When titanium orthosilicate [P2, no. 3] (biaxial ε<sub>∥</sub> = +2%, (010) plane) is calculated with DFT (LDA) (remark: doubtful), the mean electron mass is 6.00 m_e.
We ran DFT (LDA) on Ge<sub>2</sub>HfSiO<sub>6</sub> [I4mm, no. 107] (external pressure of 6 GPa) and found that its mean electron mass is 0.37 m_e.